formula & theory & remark & base-10 logarithm of the forward reaction rate constant in s⁻¹ at 200 °C & base-10 logarithm of the forward reaction rate constant in s⁻¹ at 300 °C & base-10 logarithm of the forward reaction rate constant in s⁻¹ at 400 °C & log10 of the reverse rate coefficient in s⁻¹ per surface site at 300 °C, for unit coverages of the reacting species \\
\hline
CHC* dissociation into CH* and C* on Ru(101̄5) & harmonic transition-state theory on rev-vdW-DF2 & this method missed its lab check on barriers & -1.0 & 1.4 & 3.1 & 2.3 \\